Compound & Space group & Case & Theory & Remark & Result \\
\hline
BCC Mo(110) to CsCl-type IrAl(110) contact & - & listed from the bottom up, matched at 4:2 surface cells, strained by up to 2.6%, close-packed rows parallel & GGA-PBEsol & the same calculation in r2SCAN missed its lab check; an idealized interface & work of adhesion between lower Mo and upper IrAl 5.03 J m-2 \\
bare Cu(111) & - & ordered monolayer of the carboxylic acid C3H6O2 (R-COOH → RCOO* + ½ H2, R = ethyl), 4.55 molecules per nm², 1 per cell & rev-vdW-DF2 & not checked against measurements & monolayer formation energy per molecule from the uncoated substrate and the vapor (negative values favorable) -0.75 eV; reaction energy per unit area relative to the uncoated surface and gas-phase molecules (negative = favorable) -3.4 eV/nm²; substrate work function before coating 5.06 eV \\
oxygen vacancy in amorphous mixed In–Zn oxide, metal ratio In:Zn = 1:3 & - & - & DD-PBE0 & a learned potential made the glass; may be too deep; leaves out levels buried in the valence band; some of its traps are shallow in r2SCAN, and may ionise in a larger cell & std. dev. over sites of the occupied defect KS level, charge 0 0.34 eV \\
Cu_6 cluster on a 1T-HfS2 monolayer & - & lowest form found, unreacted with the surface & rev-vdW-DF2 & the same calculation in r2SCAN+rVV10 missed its lab check & average adatom–adatom binding energy per atom of the cluster, isolated-adatom reference (positive = attractive) -0.13 eV; dissociation energy for loss of one atom as an isolated adatom 0.11 eV; energy per atom relative to the bulk metal 1.15 eV; per-atom atomization energy of the supported cluster, to free atoms and the bare surface 2.45 eV; fragmentation energy into adsorbed clusters of 4 and 2 atoms 0.52 eV; fragmentation energy into adsorbed clusters of 3 and 3 atoms 0.73 eV \\
4H-silicon carbide & - & substitutional O impurity at the C site (O_C), 4H polytype, hexagonal (h) C site, charge +2, no free-carrier scattering, 1e20 defects/cm³ & PBEsol (partly with r2SCAN force constants) + T-matrix and Boltzmann transport & the same calculation in r2SCAN missed its lab check on dopants that give free carriers; the defect's scattering is probably a little low & lattice thermal conductivity perpendicular to the c axis at 300 K 257 W/mK; lattice contribution to the thermal conductivity in the c direction at 300 K 219 W/mK \\
the gas-phase protolysis Rh(CH2CHCH2)(CO)2 + HCl → RhCl(CO)2 + CH3CHCH2 & - & - & ωB97X-D3(BJ) & - & 298 K reaction entropy at 1 bar 46.2 J/(mol K); ZPE correction to ΔH_rxn 8.6 kJ mol⁻¹ \\
monoclinic HfO2(-111) hydroxylated to 2.3 bridged and 2.3 terminal OH groups/nm² & - & Cl atom (in Cl2Hf; bonded to Hf, and to Hf of the surface) of the adsorbed product of the step O-H* + O-HfCl3* → (O)2HfCl2* + HCl (earlier: HfCl4 binds at O-H and loses Cl as HCl), coverage 0.76 per nm² & r2SCAN+rVV10 & the product may have lower forms & d(Cl–Hf) 2.39 angstrom; interatomic distance of the Cl-Hf bond (adsorbate to substrate) 3.11 angstrom; vertical position with respect to the top non-H surface atom prior to adsorption 1.4 angstrom \\
melt-quenched amorphous InGaZnO4 (quench rate 3 K/ps) & - & Zn atom (bonded to 4 O; 2.94 Å from the defect) at interstitial H (charge -1; as a hydroxyl; nearest metals Ga at 2.4 Å, Zn at 2.5 Å, Zn at 2.9 Å, Zn at 2.9 Å and Ga at 3.1 Å) & r²SCAN & such values missed their lab check; a learned potential made the glass; metals trap two of the electrons, and in HSE06 such forms are almost never as stable as charge +1 & ⁶⁷Zn NMR quadrupolar coupling parameter C_Q 36.0 MHz; electric field gradient asymmetry parameter 0.62 \\
amorphous In-Ga-Zn-O (In:Ga:Zn = 2:1:1) & - & O atom (bonded to 3 In and 1 Ga; 2.74 Å from the defect) at interstitial H (charge -1; as a hydroxyl; nearest metals Zn at 2.3 Å, In at 2.6 Å, In at 2.7 Å, In at 3.0 Å and In at 3.0 Å) & r²SCAN & not checked against measurements; a learned potential made the glass; it may ionize in a larger cell; metals trap two of the electrons, and in HSE06 such forms are almost never as stable as charge +1; without the cell's charged background, about 0.2 eV higher per unit of positive charge; with the core hole its sign may differ & O 1s binding energy shift in the initial-state approximation, relative to the O mean in the pristine film -0.09 eV; O 1s binding energy shift without final-state effects, relative to the same atom in the absence of the defect -0.43 eV \\
bare anatase TiO2(101) & - & Cl atom (bonded to Mo, and to Ti of the surface) of intact adsorbed MoO2Cl2, coverage 0.86 per nm² & PBEsol ΔSCF on r2SCAN+rVV10 geometries & not checked against measurements; partly dissociated, with a bond stretched by over 18% & chemical shift ΔEb of the chlorine 2p3/2 binding energy relative to chlorine bonded to molybdenum in MoO2Cl2 vapour -2.86 eV \\
monoclinic CuAl & C2/m & Al_Cu-V_Cu pair, cell with β = 125° & PBEsol + transition-state theory with r2SCAN vibrations & the same calculation in r2SCAN missed its lab check on diffusion in compounds; a lower path may exist; the path runs obliquely to this direction & base-10 logarithm of the c-axis defect diffusivity in cm²/s at 300 °C -15.0 \\
gaseous Os(OH) & - & name: hydroxoosmium & CCSD(T)//ωB97X-D3(BJ) & not checked against measurements & first adiabatic ionization energy 8.41 eV; VEA 1.00 eV; adiabatic electron affinity 1.24 eV; anion vertical electron detachment energy (VEDE) 1.57 eV \\
the gas-phase ligand exchange TiCpCl3 + BH3 → TiHCpCl2 + BH2Cl & - & - & collision-limit rate theory on ωB97M-V//ωB97X-D3(BJ) & not checked against measurements; no saddle was found, and the real rate may be far lower & log10 per-collision reaction probability (upper bound, 100 °C, high-pressure limit) -5.9; log10 per-collision reaction probability (upper bound, 200 °C, high-pressure limit) -4.7; log10 per-collision reaction probability (upper bound, 300 °C, high-pressure limit) -3.9; log10 per-collision reaction probability (upper bound, 400 °C, high-pressure limit) -3.3 \\
the reaction Ru(acac)3(g) + 3/2 Al(CH3)3(g) → Ru(s) + 3/2 Al(acac)(CH3)2(g) + 15/4 C2H4(g) + 3/2 CO2(g) & - & acac: acetylacetonate & r2SCAN+rVV10//rev-vdW-DF2 & this method missed its lab check, putting depositions too far uphill & ZPE-uncorrected reaction energy (electronic energies only) -0.83 eV; thermodynamic driving force as ΔG of reaction at 200 °C, each gas at 1 bar -4.02 eV; thermodynamic driving force as ΔG of reaction at 300 °C, each gas at 1 bar -4.63 eV; thermodynamic driving force as ΔG of reaction at 400 °C, each gas at 1 bar -5.23 eV \\
the gas-phase reaction Hf(NHEt)(NMe2)3 → Hf(NMe2)3 + NHEt & - & - & PBE0-D3(BJ) & - & interatomic distance from hafnium to the nitrogen atom of the leaving ligand in the reactant 2.044 angstrom; total WMBO to the leaving ligand 0.96; relaxed force constant of the bond that breaks 289 N/m; Bader charge of the leaving ligand in the reactant -0.63 e; electronic dissociation energy to frozen fragments 429 kJ mol⁻¹ \\
α-quartz SiO2 & P3221 & vacancy of O, net spin 1 μB at charge +1 and 0 μB at charge 0, in a metastable form at charge +1 & HSE & one charge is never the lowest (negative U); such energies were too low in their lab check & Eem for electron capture at q = +1 (vertical, if radiative) 4.00 eV; vertical optical transition energy for hole ionization at q = +1 3.83 eV \\
layered hexagonal Al0.83Sc0.17N alloyed with Gd (2.08% of the cation sublattice), flat layers imposed & - & stress-free, one quasi-random Al39Sc8GdN48 cell & r²SCAN & not checked against measurements & a-axis lattice parameter 3.381 angstrom; c lattice parameter 4.246 angstrom \\
SiO2 on Si(110) & - & Si atom (bonded to 3 O at 1.60 to 1.65 Å and 1 Si at 2.31 Å; 1.3 Å from the defect's centre; 2.1 Å into the amorphous SiO2 from the interface) at an O vacancy (charge 0; 2.5 Å into the amorphous SiO2 from the interface) in a stack & HSE06 ΔSCF & atoms' shifts narrowly missed their lab check; one small model of the interface; the frozen core made Si's shifts 12% too large in test molecules; includes this model's interface dipole & binding-energy shift of the Si 2p photoemission line from its mean position in the defect-free Si interior 2.54 eV \\
gaseous V(SH)3 & - & name: tris(sulfanyl)vanadium & ωB97M-V without VV10//ωB97X-D3(BJ) & - & molecular dipole moment 1.38 D \\
the gas-phase reaction Co(iPr-amd)2 → Co(iPr-amd)(CH3) + CH3CH(CH3)NCNCH(CH3)CH3 & - & iPr-amd: N,N'-diisopropylacetamidinate & r2SCAN-D4//PBE0-D3(BJ) & not checked against measurements & ΔrH(298 K) 231.1 kJ mol⁻¹ \\
H2O(a) + I(a) → HI(a) + OH(a) step at the silicon-terminated (011) plane of the MnP-type phase of RhSi (indexed with b < a < c) & - & - & RPBE//rev-vdW-DF2 & not checked against measurements & ΔEr (each adsorbed species calculated separately) 0.26 eV \\
Ge dangling bond back-bonded to three Ge atoms near the GeO2/Ge(001) interface (model 2) & - & 2.3 Å into the Ge from interface 1 & HSE & one site in one model; shallow levels aren't counted & thermodynamically stable charge state across the entire band gap of Ge -1 e \\
CoCl2(10-14) with one added CoCl2 unit & - & reaction Co(Me2amd)2* → Co(Me2amd)2(g) (Me2amd = N,N'-dimethylacetamidinate) at the added Co atom (originally bonded to 4 Cl), 1.49 nm² cell & RPBE//r2SCAN+rVV10 & not checked against measurements; another spin state is close in energy; its electronic state is in doubt & etch product desorption energy 0.23 eV \\
stepped Ir(100) surface with a single Ru adatom at a close-packed step & - & - & transition-state theory on PBEsol with r2SCAN+rVV10's prefactor & the same calculation in r2SCAN+rVV10 missed its lab check on barriers; functionals disagree on its spin & jump rate per path parallel to the step at its foot, 25 °C 8.5e-07 s⁻¹; jump rate per path parallel to the step at its foot, 100 °C 0.0053 s⁻¹; jump rate per path parallel to the step at its foot, 250 °C 110 s⁻¹; jump rate per path parallel to the step at its foot, 400 °C 28000 s⁻¹ \\